DFT results

Compound, Space group, Functional, Remark, Mixing enthalpy with respect to R3m YSc2AlN4 and R3m YIn2AlN4 [meV/atom]
ordered YSc0.5In1.5AlN4, Pm, r2SCAN, doubtful: it includes the strain energy of another functional's geometry, 13.57